{"formula": "GeSi3", "sg": "Pmn21", "xc": "GFN1-xTB (tight binding)", "remark": "doubtful", "conduction-band effective mass [m0]": 0.32}
{"formula": "LiCuS", "sg": "P63/mmc", "case": "+3% biaxial strain in the (0001) plane", "xc": "GGA-PBEsol", "conduction-band effective mass [m0]": 0.12}
{"formula": "Sr2ZrSnO6", "sg": "I4/m", "xc": "WC", "conduction-band effective mass [m0]": 0.49}
{"formula": "RbKCd2F6", "sg": "P4/mmm", "case": "on the lattice of RbKHg2F6", "xc": "GGA-PBEsol", "conduction-band effective mass [m0]": 0.43}